We ran r2SCAN+rVV10 on monoclinic (P21/c) Hf0.5Zr0.5O2 with Sr on 6.25% of the cation sites and Nb on 12.5% of the cation sites (stress-free, one quasi-random Hf13Zr13Nb4Sr2O64 cell) and found that its beta angle of the monoclinic unit cell is 98.9 ° and its volume per cation is 34.87 Å³.
We ran DFT-HSE06 on Sc on Hf's site next to W on Hf's site in monoclinic HfO2 (space group P21/c) (charge +2, spin 1/2, about C1 symmetry, nucleus: O with 1 W at 1.98 Å, 1 Hf at 2.10 Å and 1 Sc at 2.10 Å, 2.75 Å from the atom with the most spin) and found that its isotropic ¹⁷O HFCC is -6.12 MHz, its ¹⁷O anisotropic hfi parameter (A∥ − a)/2 is -4.39 MHz, its ¹⁷O nuclear quadrupole coupling e²Qq/h is -3.10 MHz, its asymmetry parameter of the electric-field-gradient (EFG) tensor is 0.35, its integrated spin magnetization in the atom's Voronoi volume is 0.024 electrons and its s-orbital spin population in the atom's PAW sphere is 0.001 electrons.